Computed values

Q: What does DD-r2SCAN give for Ag on Zn's site next to a vacancy of O in wurtzite ZnO (P63mc) (in its lowest form at each charge) (remark: not checked against measurements)?
A: The lowest principal value of the elastic dipole tensor for q = +2, E_F = E_VBM (positive = expansive) is 11.4 eV, the middle of the three eigenvalues of the elastic dipole P, charge state q = +2, Fermi level pinned at the VBM, P > 0 for expansion is 16.9 eV and the largest elastic dipole eigenvalue at charge +2, Fermi energy at the valence-band maximum (positive if the lattice expands) is 22.1 eV.

Task: estimate the r2SCAN result for Li_Ga–S_O in beta-gallia (C2/m) (charge +2, at a 6-fold site of Ga and a 4-fold site of O, C1 but nearly Cs symmetry, atom: the defect's S, with 2 O, 1 Li and 1 Ga as neighbours).
Answer: ω_E (stiffest axis, all other atoms clamped) 558 1/cm, Einstein wavenumber along the intermediate principal axis (all other atoms fixed) 538 1/cm and single-atom vibrational frequency in the softest direction with all other atoms frozen 342 1/cm

Q: What does r2SCAN-D4//ωB97X-D3(BJ) give for the gas-phase ligand exchange WO2Cl2 + Al(N(CH3)2)3 → WO2(N(CH3)2)Cl + Al(N(CH3)2)2Cl (remark: not checked against measurements)?
A: The Δ_rH(298 K) is -72.4 kJ mol⁻¹.

Q: What does HSE06 give for the point defect Ru_Ge in rutile germanium oxide (charge +1, spin 3/2, about D2h symmetry, nucleus: O with 2 Ge at 1.89 Å and 1 Ru at 1.94 Å, 1.94 Å from the atom with the most spin, mean of 2 alike)?
A: The isotropic ¹⁷O HFCC is -1.07 MHz, the axial component of the ¹⁷O hyperfine tensor, (A∥ − A_iso)/2 is -3.99 MHz, the electric quadrupole interaction constant eQV_zz/h of O-17 is 7.23 MHz, the electric field gradient asymmetry parameter is 0.28, the N↑ − N↓ in the atom's Voronoi cell is 0.086 electrons and the l = 0 projected spin population in the atom's PAW sphere is 0.001 electrons.